## MoGa2 (P6222), biaxially strained by +1.5% in the (0001) plane, cell otherwise fixed
PET-OMat-S (machine-learned potential) results
energy relative to the unstrained structure: 7.149 meV per atom
average in-plane stress (σ_xx + σ_yy)/2 (tensile > 0): 4.108 GPa

## Na2CN2 (C2/m), +1% biaxial strain in the (001) plane
PET-OMat-S (machine-learned potential) results
energy relative to the unstrained structure: 0.643 meV per atom
average in-plane stress (σ_xx + σ_yy)/2 (tensile > 0): 0.740 GPa

## AlSiSb (P3m1), -1.5% (11-20) biaxial strain
MACE-MPA-0 (machine-learned potential) results
energy relative to the unstrained structure: 4.021 meV per atom
average in-plane stress (σ_xx + σ_yy)/2 (tensile > 0): -1.635 GPa

## SrMnSb2 (P4/nmm), biaxially strained by +1.5% in the (001) plane, cell otherwise fixed
PET-OMat-S (machine-learned potential) results
energy relative to the unstrained structure: 2.631 meV per atom
average in-plane stress (σ_xx + σ_yy)/2 (tensile > 0): 1.009 GPa

## Nb3Mn5Co3Zn (P3m1), uniaxial strain ∥ [0001]: -1.5%
PET-OMat-S (machine-learned potential) results
energy relative to the unstrained structure: 2.022 meV per atom
uniaxial normal stress (compression negative): -3.446 GPa

## LiYBr4 (P2/m), +2% strain along the [010] axis, no transverse cell relaxation
r2SCAN+D3(BJ) results
energy relative to the unstrained structure: 1.677 meV per atom
uniaxial normal stress (compression negative): 0.909 GPa

## Rb3NbO4 (I-42m), biaxially strained by +4.5% in the (100) plane, cell otherwise fixed
r2SCAN results
energy relative to the unstrained structure: 17.64 meV per atom
average in-plane stress (σ_xx + σ_yy)/2 (tensile > 0): 2.473 GPa

## ordered Ge1.5Si1.5C (Pmm2), uniaxial strain ∥ [001]: -2.4%
GFN1-xTB (tight binding) results
energy relative to the unstrained structure: 3.394 meV per atom
uniaxial normal stress (compression negative): -2.789 GPa